DFT results

Q: What does HISS give for the (010) surface plane of NiGeP3 [Cc, no. 9] (10.6 Å thin film) (remark: doubtful: it includes the strain energy of another functional's geometry)?
A: The surface energy per unit area is 0.65 J m-2.

Task: estimate the HSE06 hybrid DFT result for the (100) surface plane of TlNbOF4 [C2, no. 5] (13.9 Å thin film) (remark: doubtful: it includes the strain energy of another functional's geometry).
Answer: surface energy per unit area 0.10 J m-2

Task: estimate the DFT (PBEsol) result for the (001) surface plane of Zr2MoSi6 [C222, no. 21] (13.4 Å thin film).
Answer: surface energy per unit area 1.83 J m-2

Task: estimate the r2SCAN meta-GGA result for the (010) surface plane of Pt6Ni5P [Immm, no. 71] (10.4 Å thin film).
Answer: surface energy per unit area 2.15 J m-2

Q: What does SG4 give for the (100) surface plane of Au2Cu2Sn [P4/mbm, no. 127] (3.5 Å thin film) (remark: doubtful: it includes the strain energy of another functional's geometry)?
A: The surface energy per unit area is 1.16 J m-2.

Task: estimate the PET-OMat-S (machine-learned potential) result for the (001) surface plane of Ba5As2 [C2/c, no. 15] (4.3 Å thin film).
Answer: surface energy per unit area 0.27 J m-2

Task: estimate the HSE06 hybrid DFT result for the (11-20) surface of TaMo6 [R-3] (17.6 Å film) (remark: doubtful: it includes the strain energy of another functional's geometry).
Answer: surface energy per unit area 3.51 J m-2

Task: estimate the DFT (PBEsol) result for the (010) surface of Sr2Cu [C2/m] (6.4 Å film).
Answer: surface energy per unit area 0.57 J m-2

Task: estimate the r2SCAN+rVV10 result for the (010) surface of AgCuNiSn [Ama2] (4.5 Å film).
Answer: surface energy per unit area 1.09 J m-2

Task: estimate the r2SCAN meta-GGA result for the (110) surface of Sc5As4S [I4/m] (12.0 Å film).
Answer: surface energy per unit area 1.20 J m-2

Q: What does r2SCAN meta-GGA give for the (100) surface plane of Fe8Co [I4/mmm, no. 139] (8.4 Å thin film)?
A: The surface energy per unit area is 2.48 J m-2.

Q: What does rev-vdW-DF2 give for the (11-20) surface plane of BaPdAg2 [R-3m, no. 166] (9.3 Å thin film) (remark: doubtful: it includes the strain energy of another functional's geometry)?
A: The surface energy per unit area is 0.85 J m-2.